formula  symmetry  theory  wavelength of the dip in reflectivity [nm]  reflectance at the dip [%]
YGa2Ge  P4/mmm  r2SCAN  600  67
LaMo2Ge2C  P4/mmm  r2SCAN  480  41
La5MgIn6  Immm  r2SCAN  700  60
V2MnFe  Fm-3m  r2SCAN  420  48
YRh2Al  Fm-3m  r2SCAN  570  31
Ti2TaRh3  P4/mmm  r2SCAN  460  51
Ti2Nb2GaC3  P63/mmc  r2SCAN  720  57
AuGe2Se2  C2/m  r2SCAN+rVV10  460  40
Hf4AuSiC2  P-6m2  r2SCAN  610  44
Ca5Au4Bi  P4/mmm  r2SCAN  420  35
HfZr3Se6  C2/m  r2SCAN  520  20
Mg2InSn2  P4/mbm  r2SCAN  480  70
Ti5NbCo4  P4/mmm  r2SCAN  560  50
Ca3YAl8  P3m1  r2SCAN  630  56
ZrWSi  Pnma  r2SCAN  400  46
LaYSi3  Cmcm  r2SCAN  430  38
YMgPd4Ga2  P4/mmm  r2SCAN  390  36
YTiAs  P4/nmm  r2SCAN  430  36
Sr4Mg3Ir2  C2/m  r2SCAN  420  40
CePd6Cd  P4/mmm  r2SCAN  610  50
Ba2Au6ZnGa  R-3m  r2SCAN  570  52
Na6AgBr8  Fm-3m  r2SCAN+rVV10  570  4
Rh2HfAl  P4/mmm  r2SCAN  520  37
LaScPd2Ge2  P-3m1  r2SCAN  580  38